Computed values

1. AgPt₂Se₄ (silver platinum selenide) (P2/m): r²SCAN+rVV10 volume per atom 22.0 Å³/atom
2. Y4AsTe3 (Cmmm), compare: mixture: LDA against the same mixture relaxed again energy above the competing phase assemblage in the local-density approximation 21 meV atom⁻¹
3. AuGaS₂ (gold gallium sulfide) (P3m1): DFT-r2SCAN volume per atom 18.7 Å³/atom
4. Li₆Mn₂O₇ (lithium manganese oxide) (P-1): r²SCAN+U net magnetization 0.00 μB per atom
5. Ru15GeB24 (P3m1): DFT-r2SCAN enthalpy of formation -0.23 eV per atom
6. ilmenite CdSnO₃ (R-3): DD-RSH-CAM with spin-orbit coupling calculated DD-RSH-CAM minimum direct gap minus fundamental gap 0.05 eV
7. Au₃SnP₇ (gold tin phosphide) (P2₁/m), (0 0 1) facet: band alignment in G0W0 (on r²SCAN's bands) E_vac − E_VBM at the G0W0 level 5.09 eV, G0W0 electron affinity of the most stable surface 4.75 eV
8. Ag24AsP7Se32 (Cm): r²SCANh volume per atom 24.6 Å³/atom